First-principles data

Task: estimate the PET-OMat-S (machine-learned potential) result for NaNi$_{2}$In$_{2}$ in P$\bar{1}$.
Answer: cell volume per atom 20.3 Å³/atom

Task: estimate the HSE03 result for Sc$_{3}$GaO in Pmmm.
Answer: cell volume per atom 16.9 Å³/atom